Cu2P, (111)-oriented film, t ≈ 12 Å, outermost Cu atoms replaced with Au; r²SCAN; workfunction: 4.57 eV